Computed values

Task: estimate the r²SCAN result for the (01-12) facet of CaMg3Zn2P4 in P-3m1, no. 164.
Answer: surface energy 0.60 J m⁻²

Task: estimate the diffusion Monte Carlo on cohesion (with LDA's fixed nodes) result for YB3O6 (yttrium metaborate) in Ibam, no. 72.
Answer: DMC atomization energy per atom 7.00 eV atom⁻¹